Computed values

According to DFT-HSE06, Sn substituting for Ga (site 2 of 2) in In3Ga2P4As in Cm (1 in 6) has a calculated maximum gap around the Fermi energy of 1.158 eV and a calculated energy gap between occupied and unoccupied states of 0.000 eV.
According to DFT-HSE06, Ge substituting for P (site 4 of 5) in In5GaP5As in P3m1 (1 in 20) has a calculated maximum gap around the Fermi energy of 0.541 eV and a calculated energy gap between occupied and unoccupied states of 0.000 eV.